interstitial Se in the amorphous film of an a-Hf$_{0.50}$Si$_{0.50}$/Si contact (site 3, 2 Hf and 5 Si neighbors, sample 4) by a tunnelling model on HSE06 with spin–orbit coupling → log10 of the specific contact resistivity in Ω·cm² -9.26
P-on-Si defect in atomic layer 4 (site 2, next to 4 Si atoms) of the Si/amorphous Co$_{0.50}$Si$_{0.50}$ junction, sample 1 by a tunnelling model on HSE06 with spin–orbit coupling → log10 of the specific contact resistivity in Ω·cm² -9.27
Sb in a void of the film (site 3, with 4 Ti, 3 Ge and 3 Si as neighbours) at a contact of amorphous Ti0.50(Si,Ge)0.50 on Si0.5Ge0.5, sample 17 by a tunnelling model on HSE06 with spin–orbit coupling → log10 of the specific contact resistivity in Ω·cm² -8.81
S at void site 1 (neighbors: 1 Ti, 3 Ge, 3 Si) in the film of an a-Ti$_{0.50}$(Si,Ge)0.50/Si$_{0.5}$Ge$_{0.5}$ contact (wide sample 3) by a tunnelling model on HSE06 with spin–orbit coupling → log10 of the specific contact resistivity in Ω·cm² -8.89